Simulation summary

## lead monotelluride (space group No. 63)
rSCAN results
remark: doubtful: it includes the strain energy of another functional's geometry
energy of formation: -0.44 eV/atom
lab value: PbTe (altaite, Fm-3m): formation enthalpy -68.6 kJ/mol (298.15 K)

## rutile-type calcium dibromide, uniaxial strain ∥ [110]: -2%
rSCAN results
hole mass (harmonic mean over directions): 1.562 m_e

## monoclinic aluminum orthoniobate, under biaxial strain of +3% in the (100) plane
DFT-PBE results
remark: doubtful
mean electron mass: 1.35 m_e

## HfSSe, sheet
HSE06@PBE results
ionization energy: 6.31 eV